Simulation summary

| crystal | symmetry | system | method | result |
|---|---|---|---|---|
| PNHBr5 | Cm, no. 8 | - | r2SCAN+D4 | average volume per atom 31 Å3/atom |
| YIn2 | Imma, no. 74 | - | r²SCAN | crystallographic density D_x 6.88 g/cc; signed distance to the hull of all other phases (positive above) 30 meV/atom; crystal binding energy relative to isolated atoms 3.53 eV per atom; density of states at the Fermi level 0.58 per eV per atom |
| Na2PtBi | F-43m, no. 216 | - | HSE | ΔE_f -0.3 eV per atom |
| NbOs2 | P63/mmc, no. 194 | - | r²SCAN | average volume per atom 15 Å3/atom |
| Rb2Mn3F12 | R-3m, no. 166 | - | r2SCAN+U | ΔE_f -2.8 eV per atom |
| Hf3Ni3Sb4 | I-43d, no. 220 | - | GGA-PBE | net magnetic moment μ 0.0 Bohr magnetons per atom |
| Mn2ScOsO6 | R3 | - | r2SCAN+U | average volume per atom 11 Å3/atom |
| Pd9Te8 | Fm-3m | - | GGA-PBE | crystallographic density D_x 7.75 g/cc; signed distance to the hull of all other phases (positive above) 69 meV/atom; crystal binding energy relative to isolated atoms 3.38 eV per atom; density of states at the Fermi level 0.91 per eV per atom |
| B20 CoSi | - | spin-unpolarized | r²SCAN | average volume per atom 11 Å3/atom |
| LiFeSi2O6 | P21, no. 4 | - | r2SCAN+U | crystallographic density D_x 1.32 g/cc; signed distance to the hull of all other phases (positive above) 140 meV/atom |
| Mg(OH)2·H2O | Cc, no. 9 | - | r²SCAN | crystallographic density D_x 1.95 g/cc; signed distance to the hull of all other phases (positive above) 33 meV/atom; crystal binding energy relative to isolated atoms 3.97 eV per atom |
| AgAl5Se8 | P-42m, no. 111 | - | r²SCAN | net magnetic moment μ 0.0 Bohr magnetons per atom |
| CoAl2O4 spinel | - | - | GGA-PBE | average volume per atom 10 Å3/atom |
| LaCu2BS4 | Ama2, no. 40 | - | r²SCAN | average volume per atom 18 Å3/atom |
| Li2CrO3 | C2/c, no. 15 | - | r2SCANh | electronic band gap (r2SCANh hybrid meta-GGA) 2.85 eV; ΔE_g (smallest vertical gap minus band gap, r²SCANh) 0.06 eV |
| cubic SrTaO3 | - | - | GGA-PBEsol | average volume per atom 13 Å3/atom |